Formula & Case & Theory & Remark & Activation free energy at 25 °C (largest rise from the reactants or any earlier minimum) [kJ mol⁻¹] & Common logarithm of the transition-state theory (TST) rate per bond per second in 1 molar etchant at 25 °C \\
\hline
reaction of H3O⁺(aq) with the GaAs model cluster GaCl2(H2O)-AsH2 that hydrolyzes the Ga–As bond & 3 further explicit waters, etchant at 1 mol/L, hydrolysis & LC-ωPBE-D3(BJ)/SMD//B3LYP-D4 & this method missed its lab check; the metal has fewer neighbors than in many solids, so may react far more easily than its film; the metal may hold too few waters; ωB97M-V's barriers on metals are below measured ones & 51.1 & 3.8 \\